We ran r2SCAN meta-GGA on trigonal Sc7Mg2 (No. 162) and found that its Fermi-level DOS projected onto Sc 3d orbitals (per eV per Sc atom) is 0.95.

We ran r2SCAN meta-GGA on tetragonal LaMgPd5P2 (No. 123) and found that its Fermi-level DOS projected onto La 5d orbitals (per eV per La atom) is 0.27, its Fermi-level DOS projected onto La 4f orbitals (per eV per La atom) is 0.036, its Fermi-level DOS projected onto Pd 4d orbitals (per eV per Pd atom) is 0.17 and its Fermi-level DOS projected onto P 3p orbitals (per eV per P atom) is 0.18.

When Pd2Ag3 (P4/mmm) is calculated with r2SCAN meta-GGA, the Fermi-level DOS projected onto Pd 4d orbitals (per eV per Pd atom) is 0.20 and the Fermi-level DOS projected onto Ag 4d orbitals (per eV per Ag atom) is 0.044.

We ran r2SCAN meta-GGA on monoclinic Fe4ZnN (No. 15) and found that its Fermi-level DOS projected onto Fe 3d orbitals (per eV per Fe atom) is 0.66, its Fermi-level DOS projected onto Zn 3d orbitals (per eV per Zn atom) is 0.013 and its Fermi-level DOS projected onto N 2p orbitals (per eV per N atom) is 0.29.

When tetragonal HfZr2Ni9 (No. 123) is calculated with r2SCAN meta-GGA, the Fermi-level DOS projected onto Hf 5d orbitals (per eV per Hf atom) is 0.18, the Fermi-level DOS projected onto Zr 4d orbitals (per eV per Zr atom) is 0.25 and the Fermi-level DOS projected onto Ni 3d orbitals (per eV per Ni atom) is 0.13.

We ran r2SCAN meta-GGA on tetragonal Pd2PtGe (No. 123) and found that its Fermi-level DOS projected onto Pd 4d orbitals (per eV per Pd atom) is 0.26, its Fermi-level DOS projected onto Pt 5d orbitals (per eV per Pt atom) is 0.34, its Fermi-level DOS projected onto Ge 4s orbitals (per eV per Ge atom) is 0.014 and its Fermi-level DOS projected onto Ge 4p orbitals (per eV per Ge atom) is 0.073.

When orthorhombic Ba2Au2Bi (No. 71) is calculated with r2SCAN+rVV10, the Fermi-level DOS projected onto Ba 5d orbitals (per eV per Ba atom) is 0.40, the Fermi-level DOS projected onto Au 5d orbitals (per eV per Au atom) is 0.040, the Fermi-level DOS projected onto Bi 6s orbitals (per eV per Bi atom) is 0.043 and the Fermi-level DOS projected onto Bi 6p orbitals (per eV per Bi atom) is 0.31.

We ran r2SCAN meta-GGA on tetragonal LaRu4P4 (No. 123) and found that its Fermi-level DOS projected onto La 5d orbitals (per eV per La atom) is 0.62, its Fermi-level DOS projected onto La 4f orbitals (per eV per La atom) is 0.12, its Fermi-level DOS projected onto Ru 4d orbitals (per eV per Ru atom) is 0.46 and its Fermi-level DOS projected onto P 3p orbitals (per eV per P atom) is 0.17.

We ran r2SCAN meta-GGA on orthorhombic Mn2Al5Ge5 (No. 63) and found that its Fermi-level DOS projected onto Mn 3d orbitals (per eV per Mn atom) is 0.53, its Fermi-level DOS projected onto Al 3p orbitals (per eV per Al atom) is 0.16, its Fermi-level DOS projected onto Ge 4s orbitals (per eV per Ge atom) is 0.040 and its Fermi-level DOS projected onto Ge 4p orbitals (per eV per Ge atom) is 0.32.

We ran r2SCAN meta-GGA on hexagonal Mg3Ga (No. 194) and found that its Fermi-level DOS projected onto Ga 4s orbitals (per eV per Ga atom) is 0.078 and its Fermi-level DOS projected onto Ga 4p orbitals (per eV per Ga atom) is 0.65.

When monoclinic Au2AsP2 (No. 12) is calculated with r2SCAN meta-GGA, the Fermi-level DOS projected onto Au 5d orbitals (per eV per Au atom) is 0.007, the Fermi-level DOS projected onto As 4s orbitals (per eV per As atom) is 0.00, the Fermi-level DOS projected onto As 4p orbitals (per eV per As atom) is 0.001 and the Fermi-level DOS projected onto P 3p orbitals (per eV per P atom) is 0.009.

When Tb3CuAl3Ge2 (P-62m) is calculated with r2SCAN meta-GGA, the Fermi-level DOS projected onto Tb 5d orbitals (per eV per Tb atom) is 0.57, the Fermi-level DOS projected onto Cu 3d orbitals (per eV per Cu atom) is 0.15, the Fermi-level DOS projected onto Al 3p orbitals (per eV per Al atom) is 0.21, the Fermi-level DOS projected onto Ge 4s orbitals (per eV per Ge atom) is 0.019 and the Fermi-level DOS projected onto Ge 4p orbitals (per eV per Ge atom) is 0.26.